Calculated properties

CaLaS2 (P4/mmm)
functional: HSE06
remark: doubtful: it includes the strain energy of another functional's geometry
formation energy: -2.29 eV/atom

Tl5InS4 (C2/m), sheet, 1 layer
functional: rev-vdW-DF2
formation energy: -0.39 eV/atom

pyrite-type zinc peroxide
functional: HSE06
formation energy: -0.81 eV/atom
experiment: formation enthalpy -300 kJ/mol

Ni3Al (trinickel aluminide) (Pmmn)
functional: r2SCAN
formation energy: -0.38 eV/atom
experiment: Ni3Al (L1_2, Pm-3m): formation enthalpy -36.6 kcal/mol

Al3 Ti2 Zn1 (Cmmm)
functional: HSE06
remark: doubtful: it includes the strain energy of another functional's geometry
formation energy: -0.44 eV/atom

SrMg2AuGa (I4mm)
functional: r2SCAN+SOC
formation energy: -0.52 eV/atom

Ni1 Pt1 Ta5 Ti1 (Pmm2)
functional: HSE06
formation energy: -0.33 eV/atom

Au2Ag3 (C2/m)
functional: HSE06
remark: doubtful: it includes the strain energy of another functional's geometry
formation energy: -0.05 eV/atom

Ag2 S1 Te1 (Cmc21)
functional: HSE06
remark: doubtful: it includes the strain energy of another functional's geometry
formation energy: -0.05 eV/atom

Au2AgInSb (P3m1)
functional: MACE-MPA-0 (machine-learned potential)
remark: doubtful: it relaxed to a cell whose proportions differ from the given one's by over 8%
formation energy: -0.06 eV/atom

As1 Au4 Cs2 P1 (Amm2)
functional: N12
formation energy: -0.31 eV/atom

Ir2B3 (P63/mmc)
functional: HSE06
remark: doubtful: it includes the strain energy of another functional's geometry
formation energy: -0.19 eV/atom

C1 Ge1 Si5 Sn1 (P222)
functional: PBEsol
formation energy: 0.30 eV/atom

Ga2 In3 Lu3 Ni1 (P-62m)
functional: BEEF-vdW
remark: doubtful: it includes the strain energy of another functional's geometry
formation energy: -0.46 eV/atom

Ba1 Ni2 P3 (P21/c)
functional: PBEsol
formation energy: -0.74 eV/atom

Cl4 Cu1 (C2/m)
functional: vdW-DF-cx
remark: doubtful
formation energy: -0.57 eV/atom

Ba2 Cr2 Cu2 S1 Te5 (Pm)
functional: r2SCAN
formation energy: -0.94 eV/atom

Ni1 Pt4 Ru1 (Amm2)
functional: PBEsol
formation energy: 0.05 eV/atom

O6 Pb2 Sn1 Zr1 (R3)
functional: MACE-MPA-0 (machine-learned potential)
formation energy: -2.08 eV/atom

Al2 As4 B1 In1 (R3m)
functional: r2SCAN+D3(BJ)-ATM
remark: doubtful: it includes the strain energy of another functional's geometry
formation energy: -0.20 eV/atom

Ag1 S3 Ta1 (Cmcm)
functional: MACE-MPA-0 (machine-learned potential)
formation energy: -0.62 eV/atom

Ga1 Pd3 Sr1 (P4/nmm)
functional: LDA
remark: doubtful: it includes the strain energy of another functional's geometry
formation energy: -0.58 eV/atom

Bi1 Ti1 (P213)
functional: MS-PBEl
remark: doubtful: it includes the strain energy of another functional's geometry
formation energy: -0.21 eV/atom

Pt1 Ti4 Zr1 (Cmmm)
functional: MS-B86bl
remark: doubtful: it includes the strain energy of another functional's geometry
formation energy: -0.36 eV/atom

TiTa4W5 (P4/mmm)
functional: vdW-DF-cx
remark: doubtful: it includes the strain energy of another functional's geometry
formation energy: -0.07 eV/atom

Hf1 S1 Se1 (Cm)
functional: PET-OMat-S+D3(BJ) (machine-learned potential)
formation energy: -1.52 eV/atom

B1 Cu1 S1 Se1 (I212121)
functional: PET-OMat-S (machine-learned potential)
formation energy: -0.22 eV/atom

Ag2 S5 Sr2 Zr1 (C2/m)
functional: HSE06
formation energy: -1.48 eV/atom

CdTiN2 (Pna21)
functional: r2SCAN
formation energy: -0.90 eV/atom

Hf1 Mo1 O16 Zr6 (I222)
functional: PBEsol
formation energy: -3.28 eV/atom

As4 Cu2 Mg2 Sr3 (P-3m1)
functional: LDA
remark: doubtful: it includes the strain energy of another functional's geometry
formation energy: -0.89 eV/atom

Ag3 Rb1 Se2 (P-3m1)
functional: r2SCAN
formation energy: -0.50 eV/atom